Calculated properties

formula & space group & system & functional & volume [Å^3/atom] \\
\hline
rhombohedral Be1 Mg1 Te4 Zn2 & R3m & -0.8% equibiaxial strain in (10-10) & HSE06 hybrid DFT & 28.2 \\
triclinic In2 Se5 Sn1 & P1 & - & DFT-LDA & 30.5 \\
rhombohedral Al1 Cd3 O6 Sc1 & R3m & pressurized to 4 GPa & DFT (PBEsol) & 12.8 \\
trigonal Hf1 S6 Ti1 Zr1 & P312 & - & HSE06+D3(BJ) & 20.2 \\
tetragonal ordered Ga0.8Al0.2N & I-4m2 & pressurized to 2 GPa & DFT (PBEsol) & 11.1 \\
hexagonal Au1 Zn5 & P-62m & pressurized to 10 GPa & DFT-LDA & 13.0 \\
tetragonal Cd1 Sb2 & P4_32_12 & - & DFT (PBEsol) & 35.0 \\
MoRu5Si4 & P4/mmm & - & HSE06 hybrid DFT & 12.6 \\